{"formula": "Mg3Y2LuN3O3", "sg": "C2/m", "case": "keeping the Mg3LuSc2N3O3 lattice", "xc": "HISS", "computed minimum vertical band gap [eV]": 2.345, "hole effective mass mh* harmonically averaged over directions [mₑ]": 0.342}
{"formula": "CuAgAl2S3Te", "sg": "Cm", "xc": "sX-LDA", "computed minimum vertical band gap [eV]": 1.686}
{"formula": "alpha-CF4", "sg": "C2/c", "xc": "CAM-B3LYP", "computed minimum vertical band gap [eV]": 15.00}
{"formula": "indium β-alumina (InAl11O17)", "case": "-1% biaxial strain parallel to (10-10)", "xc": "DD-PBE0", "computed minimum vertical band gap [eV]": 6.056}
{"formula": "Zr2N2O", "sg": "I4/mmm", "case": "+2% biaxial strain in the (100) plane", "xc": "evGW0@r2SCAN", "computed minimum vertical band gap [eV]": 3.143}
{"formula": "WO3", "sg": "P-42_1m", "case": "-1.6% uniaxial strain parallel to [001]", "observed": "unstrained WO3 (P21/c): smallest direct gap 3.5 eV (direct optical gap, photoelectrochemical)", "xc": "M06-SX", "computed minimum vertical band gap [eV]": 3.213}
{"formula": "AgCdSbS4", "sg": "I-4", "xc": "EV93", "computed minimum vertical band gap [eV]": 1.627}
{"formula": "TiS2O6", "sg": "P-3m1", "case": "keeping the ZrS2O6 lattice", "xc": "HSE06+D3(BJ)", "computed minimum vertical band gap [eV]": 2.857, "median energy of optical excitations [eV]": 5.658}